Simulation summary

At the r2SCAN meta-GGA level, orthorhombic CuBSeS [#24] (remark: signs depend on the cell's orientation) shows a frequency-doubling coefficient d14 of -12.6 pm/V.
According to r2SCAN meta-GGA, γ-BaAlF5 [P21] (remark: signs depend on the cell's orientation) has a frequency-doubling coefficient d22 of 0.40 pm/V, a frequency-doubling coefficient d16 of -0.18 pm/V, a frequency-doubling coefficient d23 of 0.15 pm/V and a frequency-doubling coefficient d14 of 0.03 pm/V.
According to r2SCAN meta-GGA, La3InS6 [P21212] (remark: signs depend on the cell's orientation) has a frequency-doubling coefficient d14 of -1.61 pm/V.
At the r2SCAN meta-GGA level, triclinic GaPSe3S [#1] (remark: signs depend on the cell's orientation) shows a frequency-doubling coefficient d16 of -4.28 pm/V, a frequency-doubling coefficient d23 of 3.88 pm/V, a frequency-doubling coefficient d12 of 3.75 pm/V and a frequency-doubling coefficient d33 of -0.98 pm/V.
At the r2SCAN meta-GGA level, rhombohedral CaSc2TiO6 [#146] (remark: signs depend on the cell's orientation) shows a frequency-doubling coefficient d11 of 3.29 pm/V, a frequency-doubling coefficient d31 of 1.10 pm/V, a frequency-doubling coefficient d22 of -1.10 pm/V and a frequency-doubling coefficient d33 of -0.09 pm/V.
At the r2SCAN meta-GGA level, tetragonal SnSiSe4 [#112] (remark: signs depend on the cell's orientation) shows a frequency-doubling coefficient d14 of 24.2 pm/V.
According to r2SCAN meta-GGA, monoclinic P2Se2O9 [#9] (remark: signs depend on the cell's orientation) has a frequency-doubling coefficient d33 of -4.70 pm/V, a frequency-doubling coefficient d11 of 2.76 pm/V, a frequency-doubling coefficient d12 of 2.75 pm/V, a frequency-doubling coefficient d13 of 1.47 pm/V, a frequency-doubling coefficient d31 of -0.92 pm/V and a frequency-doubling coefficient d32 of -0.80 pm/V.
At the r2SCAN meta-GGA level, rhombohedral CdIn4P4Se [#160] (remark: signs depend on the cell's orientation) shows a frequency-doubling coefficient d33 of 88.8 pm/V, a frequency-doubling coefficient d22 of -63.1 pm/V and a frequency-doubling coefficient d31 of -46.4 pm/V.
According to r2SCAN meta-GGA, Ga2Te5 [Cmc21] (remark: signs depend on the cell's orientation) has a frequency-doubling coefficient d33 of -315 pm/V, a frequency-doubling coefficient d31 of -195 pm/V and a frequency-doubling coefficient d32 of -0.72 pm/V.
According to r2SCAN meta-GGA, orthorhombic CsNa3P4O12·4H2O [#44] (remark: signs depend on the cell's orientation) has a frequency-doubling coefficient d31 of 0.59 pm/V, a frequency-doubling coefficient d32 of -0.38 pm/V and a frequency-doubling coefficient d33 of 0.09 pm/V.
At the r2SCAN meta-GGA level, tetragonal CaAg2SnS4 [#121] (remark: signs depend on the cell's orientation) shows a frequency-doubling coefficient d14 of -15.0 pm/V.
At the r2SCAN meta-GGA level, BaZn3ScGaO7 [P63mc] (remark: signs depend on the cell's orientation) shows a frequency-doubling coefficient d33 of -2.63 pm/V and a frequency-doubling coefficient d31 of 1.42 pm/V.
At the r2SCAN meta-GGA level, orthorhombic lithium thiogallate (remark: signs depend on the cell's orientation) shows a frequency-doubling coefficient d33 of 9.48 pm/V, a frequency-doubling coefficient d31 of -4.51 pm/V and a frequency-doubling coefficient d32 of -3.84 pm/V.
According to r2SCAN meta-GGA, hexagonal BaYSi4N7 [#186] (remark: signs depend on the cell's orientation) has a frequency-doubling coefficient d33 of -6.40 pm/V and a frequency-doubling coefficient d31 of 2.85 pm/V.
According to r2SCAN meta-GGA, half-Heusler ScPtSb (remark: signs depend on the cell's orientation) has a frequency-doubling coefficient d14 of -438 pm/V.
According to r2SCAN meta-GGA, orthorhombic AgPtPS2 [#36] (remark: signs depend on the cell's orientation) has a frequency-doubling coefficient d32 of 148 pm/V, a frequency-doubling coefficient d33 of -54.4 pm/V and a frequency-doubling coefficient d31 of -6.90 pm/V.